| compound | space group | case | functional | remark | result |
|---|---|---|---|---|---|
| orthorhombic dirubidium chromate | Pnma, No. 62 | hole carriers | r2SCAN + SOC | The holes are so heavy that they may hop rather than move in bands, which the calculation assumes | Seebeck coefficient at 600 K and a carrier concentration of 1e+18 cm⁻³ 849 uV/K; Seebeck coefficient at 600 K and a carrier concentration of 1e+19 cm⁻³ 650 uV/K; Seebeck coefficient at 600 K and a carrier concentration of 1e+20 cm⁻³ 452 uV/K; Seebeck coefficient at 600 K and a carrier concentration of 1e+21 cm⁻³ 254 uV/K |
| orthorhombic LaMg2NbN4 | Pmn2_1, No. 31 | hole carriers | HSE06 + SOC | - | Seebeck coefficient at 600 K and a carrier concentration of 1e+18 cm⁻³ 736 uV/K; Seebeck coefficient at 600 K and a carrier concentration of 1e+19 cm⁻³ 537 uV/K; Seebeck coefficient at 600 K and a carrier concentration of 1e+20 cm⁻³ 341 uV/K; Seebeck coefficient at 600 K and a carrier concentration of 1e+21 cm⁻³ 162 uV/K |
| Nb2NiSe2S4 | C2/m | electrons | r2SCAN + SOC | The undoped crystal's own electrons and holes change the coefficient by 10 μV/K or more up to 10²¹ per cm³ at 300 K, up to 10²¹ at 600 K and up to 10²¹ at 900 K, and the second set's often at heavier doping and lower temperature too. Those values hang on the overlap, and on giving electrons and holes the same relaxation time. r2SCAN can close a real gap. HSE06 gives these bands no gap | Seebeck coefficient at 600 K and a carrier concentration of 1e+18 cm⁻³ -12 uV/K; Seebeck coefficient at 600 K and a carrier concentration of 1e+19 cm⁻³ -12 uV/K; Seebeck coefficient at 600 K and a carrier concentration of 1e+20 cm⁻³ -11 uV/K; Seebeck coefficient at 600 K and a carrier concentration of 1e+21 cm⁻³ -2 uV/K |
| Ca5Ga2Sb6 | Pbam | electrons | HSE06 + SOC | - | Seebeck coefficient at 600 K and a carrier concentration of 1e+18 cm⁻³ -109 uV/K; Seebeck coefficient at 600 K and a carrier concentration of 1e+19 cm⁻³ -282 uV/K; Seebeck coefficient at 600 K and a carrier concentration of 1e+20 cm⁻³ -151 uV/K; Seebeck coefficient at 600 K and a carrier concentration of 1e+21 cm⁻³ -20 uV/K |
| cubic Mg3HgTe4 | P-43m, No. 215 | n-type carriers | r2SCAN + SOC | - | Seebeck coefficient at 600 K and a carrier concentration of 1e+18 cm⁻³ -420 uV/K; Seebeck coefficient at 600 K and a carrier concentration of 1e+19 cm⁻³ -231 uV/K; Seebeck coefficient at 600 K and a carrier concentration of 1e+20 cm⁻³ -85 uV/K |
| monoclinic AgZnGaSe3 | Cm, No. 8 | hole carriers | r2SCAN + SOC | The undoped crystal's own electrons and holes change the coefficient by 10 μV/K or more up to 10¹⁸ per cm³ at 600 K and up to 10¹⁹ at 900 K, and the second set's often at heavier doping and lower temperature too. Those values, of which some even have their sign reversed, hang on the gap, and on giving electrons and holes the same relaxation time. r2SCAN usually makes a gap too narrow. HSE06 gives these bands a gap of 1.14 eV | Seebeck coefficient at 600 K and a carrier concentration of 1e+18 cm⁻³ 586 uV/K; Seebeck coefficient at 600 K and a carrier concentration of 1e+19 cm⁻³ 442 uV/K; Seebeck coefficient at 600 K and a carrier concentration of 1e+20 cm⁻³ 245 uV/K; Seebeck coefficient at 600 K and a carrier concentration of 1e+21 cm⁻³ 68 uV/K |
| wurtzite-derived Mg2SbN3 | - | hole carriers | r2SCAN + SOC | - | Seebeck coefficient at 600 K and a carrier concentration of 1e+18 cm⁻³ 716 uV/K; Seebeck coefficient at 600 K and a carrier concentration of 1e+19 cm⁻³ 518 uV/K; Seebeck coefficient at 600 K and a carrier concentration of 1e+20 cm⁻³ 326 uV/K; Seebeck coefficient at 600 K and a carrier concentration of 1e+21 cm⁻³ 168 uV/K |
| orthorhombic In2Ga3As3S3 | Pmm2, No. 25 | n-type carriers | r2SCAN + SOC | - | Seebeck coefficient at 600 K and a carrier concentration of 1e+18 cm⁻³ -328 uV/K; Seebeck coefficient at 600 K and a carrier concentration of 1e+19 cm⁻³ -151 uV/K; Seebeck coefficient at 600 K and a carrier concentration of 1e+20 cm⁻³ -68 uV/K |